Simulation summary

Formula  Case  Theory  Remark  Result
gaseous Co(tmeda)  name: (tetramethylethylenediamine)cobalt  binary-encounter-Bethe (BEB) theory on G0W0 levels//ωB97X-D3(BJ)  not checked against measurements; a ground state's spin is unsure  Maxwellian EII rate coefficient at kT_e = 2 eV 6.7e-15 m³/s; Maxwellian EII rate coefficient at kT_e = 3 eV 2.2e-14 m³/s; Maxwellian EII rate coefficient at kT_e = 5 eV 7.3e-14 m³/s; Maxwellian EII rate coefficient at kT_e = 10 eV 2.6e-13 m³/s
bixbyite scandia  fluorine on the oxygen site next to nitrogen on the oxygen site (F_O–N_O), charge 0, atom: N with 4 Sc at 2.03 to 2.10 Å, part of the defect  r2SCAN  -  ground-state partial charge on nitrogen from Bader analysis -1.73 e